Simulation summary

## ScIn2AlN4 (R-3m)
PBEsol results
Debye temperature derived from elastic moduli: 620.8 K

## Zr3HfSi4 (Pm)
PBEsol results
Debye temperature derived from elastic moduli: 490.6 K

## In3Ga4NAs6 (Cm)
PET-OMat-S (machine-learned potential) results
Debye temperature derived from elastic moduli: 289.7 K

## Cd3HgSn4S4 (Cm)
PBEsol results
Debye temperature derived from elastic moduli: 160.3 K